DFT results

Compound, Case, Method, Remark, Result
amorphous MoO3 with 4.1 OH/nm² (model of the native oxide on Mo), "reaction O-H* + Ru(EtCp)2 → O-Ru(EtCp)* + EtCpH (Ru(EtCp)2 = bis(ethylcyclopentadienyl)ruthenium), 1.46 nm² supercell, gas pressure 10 Pa", transition-state theory on rev-vdW-DF2//r2SCAN+rVV10, this method missed its lab check on sticking probabilities; one patch of a glass that a learned potential made, "log kb (base 10, backward reaction, s⁻¹) at 250 °C 7.9; log10 of the fraction of impinging molecules that react at 250 °C -6.4"
bare W(110), "reaction PC4H11O3* → PC4H10O2* + HO* at a full inhibitor layer of butylphosphonic acid (bound by BuPO3H2 → PC4H10O3* + ½ H2; 5.4 per nm²), 1.48 nm² cell", transition-state theory on rev-vdW-DF2//r2SCAN+rVV10, r2SCAN+rVV10 missed its lab check on layers' densities and losses; an unconfirmed saddle; other bonds change too; the products may lie far above their lowest places; with estimated vibrations, "log kb (base 10, backward reaction, s⁻¹) at 250 °C 7.0"
"model SiOCH: methylated a-SiO2, 2.8 Si-CH3 nm⁻², 1.4 OH nm⁻²", "reaction Ru(dmbd)(CO)3 → Ru(dmbd)(CO)2* + CO (Ru(dmbd)(CO)3 = tricarbonyl(2,3-dimethylbutadiene)ruthenium) at a full inhibitor layer of (dimethylamino)trimethylsilane (bound by SiMe3(NMe2) + H* → SiC3H9* + C2H7N; 0.7 per nm²), 1.45 nm² supercell, gas pressure 10 Pa", transition-state theory on rev-vdW-DF2//r2SCAN+rVV10, "not checked against measurements; a product has no bond to the surface, and might desorb; from a constrained structure, not a true saddle; one patch of a glass that a learned potential made; the slab may have a lower form; with estimated vibrations", "log kb (base 10, backward reaction, s⁻¹) at 250 °C 9.5"
amorphous HfO2 with 6.7 OH per nm², "reaction O-H* + Hf(NEtMe)4 → O-Hf(NEtMe)3* + HNEtMe (Hf(NEtMe)4 = tetrakis(ethylmethylamido)hafnium) at a full inhibitor layer of aniline (bound by aniline + OH* → C6H6N* + H2O; 4.2 per nm²), 1.19 nm² cell, gas at 10 Pa", transition-state theory on optB88-vdW//r2SCAN+rVV10, "not checked against measurements; a surface atom is drawn up, over an unknown barrier; an unconfirmed saddle; one patch of a glass that a learned potential made; with estimated vibrations", "log kb (base 10, backward reaction, s⁻¹) at 250 °C 0.1; log10 of the fraction of impinging molecules that react at 250 °C -20.8"
bare TiN(100), "reaction [C4H9S]* + Ru(dmbd)(CO)3 → [C4H9S]Ru(dmbd)(CO)2* + CO (Ru(dmbd)(CO)3 = tricarbonyl(2,3-dimethylbutadiene)ruthenium) at a full inhibitor layer of butanethiol (bound by BuSH → C4H9S* + ½ H2; 5.6 per nm²), less one molecule per cell,, 1.78 nm² cell, gas at 10 Pa", transition-state theory on optB88-vdW//r2SCAN+rVV10, "not checked against measurements; a spectator ligand has slipped on or left its metal; from a constrained structure, not a true saddle; the reference layer relaxed to a lower form; with estimated vibrations", "log kb (base 10, backward reaction, s⁻¹) at 250 °C 9.3"
bare Ru(0001), "reaction CCTBA → C12H9Co2O6* + H* (by C-H scission; CCTBA = dicobalt hexacarbonyl tert-butylacetylene), 1.01 nm² cell, gas at 10 Pa", transition-state theory on optB88-vdW//r2SCAN+rVV10, r2SCAN+rVV10 missed its lab check on sticking probabilities, "log kb (base 10, backward reaction, s⁻¹) at 250 °C 6.0; log10 of the fraction of impinging molecules that react at 250 °C 0.0"
bare amorphous Al2O3, "reaction MoOCl4 → MoOCl3* + Cl*, 1.11 nm² cell, gas at 10 Pa", transition-state theory on rev-vdW-DF2//r2SCAN+rVV10, this method missed its lab check on sticking probabilities; one patch of a glass that a learned potential made, "log kb (base 10, backward reaction, s⁻¹) at 250 °C -2.6; log10 of the fraction of impinging molecules that react at 250 °C 0.0"
clean (110) facet of Mo, "reaction MoOF4 → MoOF3* + F* at a full inhibitor layer of butanethiol (bound by BuSH → C4H9S* + ½ H2; 5.9 per nm²), 1.54 nm² supercell, gas pressure 10 Pa", transition-state theory on optB88-vdW//r2SCAN+rVV10, "not checked against measurements; from a constrained structure, not a true saddle; its electronic state is in doubt; the inhibitors move aside, over an unknown barrier; the top may be a constrained point on the way into the layer; with estimated vibrations", "log kb (base 10, backward reaction, s⁻¹) at 400 °C -0.2"
β-Si3N4(0001) with 6.0 × 10¹⁴ cm⁻² OH and 6.0 × 10¹⁴ cm⁻² NH, "reaction O-H* + MoF6 → O-MoF5* + HF, 1.50 nm² supercell, gas pressure 10 Pa", transition-state theory on optB88-vdW//r2SCAN+rVV10, r2SCAN+rVV10 missed its lab check on sticking probabilities; the slab has a lower form, "log kb (base 10, backward reaction, s⁻¹) at 250 °C 4.7; log10 of the fraction of impinging molecules that react at 250 °C -8.1"
clean (111) facet of Pt, "reaction Hf(NMe2)4 → C8H23HfN4* + H* (by C-H scission; Hf(NMe2)4 = tetrakis(dimethylamido)hafnium) at a full inhibitor layer of ethanol (bound by EtOH → C2H5O* + ½ H2; 4.2 per nm²), less one molecule per cell,, 1.67 nm² supercell, gas pressure 10 Pa", transition-state theory on optB88-vdW//r2SCAN+rVV10, "not checked against measurements; from a constrained structure, not a true saddle; with estimated vibrations", "log kb (base 10, backward reaction, s⁻¹) at 250 °C 8.1; log10 of the fraction of impinging molecules that react at 250 °C 0.0"
disordered RuO2 on Ru(0001) with an OH density of 3.8 nm⁻² (ruthenium native-oxide model), "reaction O-H* + MoOCl4 → O-MoOCl3* + HCl, 1.57 nm² supercell, gas pressure 10 Pa", transition-state theory on optB88-vdW//r2SCAN+rVV10, r2SCAN+rVV10 missed its lab check on sticking probabilities; its electronic state is in doubt; one patch of a glass that a learned potential made; other bonds change too; with estimated vibrations, "log kb (base 10, backward reaction, s⁻¹) at 250 °C 8.2; log10 of the fraction of impinging molecules that react at 250 °C 0.0"
bare C54-TiSi2(001), "reaction aniline → NHPh* + H* (by N-H scission, with further changes of bonds), 1.57 nm² cell, gas at 10 Pa", transition-state theory on rev-vdW-DF2//r2SCAN+rVV10, this method missed its lab check on sticking probabilities; other bonds change too; the slab has a lower form, "log kb (base 10, backward reaction, s⁻¹) at 250 °C 4.0; log10 of the fraction of impinging molecules that react at 250 °C -0.1"
clean (111) facet of Cu, "reaction Hf(OiPr)4 → C12H27HfO4* + H* (by C-H scission; Hf(OiPr)4 = tetraisopropoxohafnium) at a full inhibitor layer of butanethiol (bound by BuSH → C4H9S* + ½ H2; 6.1 per nm²), less one molecule per cell,, 1.48 nm² supercell, gas pressure 10 Pa", transition-state theory on r2SCAN+rVV10, "not checked against measurements; a surface atom is drawn up, over an unknown barrier; an unconfirmed saddle; with estimated vibrations", "log kb (base 10, backward reaction, s⁻¹) at 250 °C 7.6"
"amorphous Si2N2O (1.7 NH2/nm², 3.4 OH/nm², 3.4 NH/nm²)", "reaction O-H* + SiHCl3 → O-SiHCl2* + HCl, 1.18 nm² supercell, gas pressure 10 Pa", transition-state theory on rev-vdW-DF2//r2SCAN+rVV10, this method missed its lab check on sticking probabilities; its edge-sharing tetrahedra may be unusually reactive; one patch of a glass that a learned potential made; the adsorbed by-product has given its proton to another atom; the slab has a lower form, "log kb (base 10, backward reaction, s⁻¹) at 250 °C 2.5"
Co(0001) with 1 ML of H in fcc hollow sites, "reaction SiMe3(NMe2) → C5H14NSi* + H* (by C-H scission; SiMe3(NMe2) = (dimethylamino)trimethylsilane), 0.84 nm² supercell, gas pressure 10 Pa", transition-state theory on optB88-vdW//r2SCAN+rVV10, r2SCAN+rVV10 missed its lab check on sticking probabilities; another reaction may be faster; its electronic state is in doubt, "log kb (base 10, backward reaction, s⁻¹) at 250 °C 10.0"
hydroxylated wz-ZnO(0001) slab with a bridging OH surface density of 5.6 nm⁻², "reaction Hf(NMe2)4 → Hf(NMe2)3* + NMe2* (with further changes of bonds; Hf(NMe2)4 = tetrakis(dimethylamido)hafnium), 1.08 nm² supercell, gas pressure 10 Pa", transition-state theory on r2SCAN+rVV10, this method missed its lab check on sticking probabilities; crowded by its periodic images; other bonds change too; the polar slab has an unscreened field; the saddle may be that of another motion; with estimated vibrations, "log kb (base 10, backward reaction, s⁻¹) at 250 °C 1.5"